With r2SCAN+rVV10, we obtain for SrGa2Te4 in Cccm a shear elastic modulus of 18 GPa and a Young's modulus E of 44 GPa.
With GGA-PBEsol, we obtain for Sn5Te7 in C2/m a shear elastic modulus of 11 GPa and a Young's modulus E of 31 GPa.